Simulation summary

C2Ge2La5 (space group Pbam) / r2SCAN / CIELAB lightness 76 / CIE 1976 a* coordinate -1 / b* coordinate in CIELAB colour space 2 / colour coordinate C* (CIELAB) 2